Simulation summary

Compound	Symmetry	System	Functional	Remark	Result
TiNb2Ga2	P4/mbm	Ta substituting for Ti, 1 in 6	HSE06 hybrid DFT	-	electronic DOS in a window of about ±0.4 eV centered on the Fermi energy 0.512 states/eV per atom
F3InTl	C2/m, no. 12	(110)-oriented surface, d_slab = 16.7 Å	vdW-DF-cx	doubtful: it includes the strain energy of another functional's geometry	surface energy γ 0.3 J/m2
O7Si2Y2	P43212, no. 96	-	DFT (PBEsol)	-	formation energy -3.3 eV per atom
HfS6SnTi	Cm, no. 8	free-standing 2D crystal, 1-layer	HISS	-	theoretical lowest direct band-gap energy E_dir 2.220 eV; harmonic average of the effective mass of holes over crystal directions 0.368 mₑ
Bi8Se3	C2/m, no. 12	Br-on-Se substitution (Br_Se) (6-fold site), on 1 of 9 sublattice sites	rVV10	-	unit-cell edge length a 7.740 Å; b 4.522 Å; c-axis lattice parameter 21.58 Å; average bond length at the dopant site (6 nearest neighbors) 3.291 Å; per-atom volume change ΔV/V0 1.237 %
AuHfHgLi3	P3m1, no. 156	-	HISS	doubtful: the cell and its end members may not have kept one structure	energy of mixing ΔE_mix (reference states: HfAu4Hg and HfLi4Hg, both in space group C2/m) -240.6 meV atom⁻¹
BiCuMnSe3	P21/m, no. 11	(001)-oriented surface, d_slab = 16.5 Å	HSE06 hybrid DFT	not the ground state	theoretical energy gap 0.8 eV
Ga3NiPt4Y2	C222, no. 21	Al-on-Ga substitution (Al_Ga) (8-fold site), on 1 of 9 sublattice sites	HISS	-	electronic DOS in a window of about ±0.4 eV centered on the Fermi energy 0.360 states/eV per atom